[r²SCAN] InGaZnO4 (amorphous, quench rate = 270 K/ps), Ga atom (bonded to 4 O; 3.69 Å from the defect) at an O vacancy holding one H (charge +1; as H on metal; the missing O was bonded to 2 In and 1 Ga; nearest metals Ga at 1.9 Å, In at 2.1 Å, In at 2.5 Å, Ga at 3.5 Å and In at 3.5 Å) (remark: not checked against measurements; a learned potential made the glass; without the cell's charged background, about 0.2 eV higher per unit of positive charge; with the core hole its sign may differ): Ga 1s binding energy shift in the initial-state approximation, relative to the Ga mean in the pristine film = 0.62 eV, initial-state ΔBE(Ga 1s) vs. the same atom without the defect = 0.02 eV